Calculated properties

Compound & Case & Theory & Remark & Bader charge of the reacting Al atom at the transition state [e] & Bader charge of the reacting F atom at the transition state [e] & Bader charge of the reacting Zn atom at the transition state [e] \\
\hline
α-AlF$_{3}$(01$\bar{1}$2) with a single AlF$_{3}$ ad-unit & ligand transfer F* + Zn(acac)2 → acac* + ZnF(acac), which hands acac to the added Al atom (originally bonded to 5 F), 1.92 nm² cell & r2SCAN+rVV10 & the saddle covers only part of the step & 2.65 & -0.87 & 1.39 \\